Calculated properties

monoclinic Ba2SiN2Cl2 [C2/m] was studied in GGA-PBE (remark: doubtful), where its Ba-site bond length averaged over the 3 nearest neighbours equals 2.744 Å.